DFT (r2SCAN) run on Pd5Zn in P-62m, v_Pd[0] defect (next to 9 Pd and 3 Zn), supercell of 36 atoms finished: N(E) within ~0.4 eV of EF = 1.163 states/eV per atom
hybrid DFT (HSE06) run on HfNb2WC3 in R3m finished: N(E) within ~0.4 eV of EF = 0.251 states/eV per atom